Calculations on TiNbCN (R3m) with DFT (PBE) (remark: doubtful: it includes the strain energy of another functional's geometry) yield a formation energy of -1.09 eV/atom.
With DFT (PBE), we obtain for LuBi2FeO6 (R3) a formation energy of -1.79 eV/atom.
With rev-vdW-DF2, we obtain for WZrS3Se (P3m1) a formation energy of -1.03 eV/atom.
Calculations on Zn4GeSiO8 (P3m1) with SevenNet-l3i5 (machine-learned potential) yield a formation energy of -1.67 eV/atom.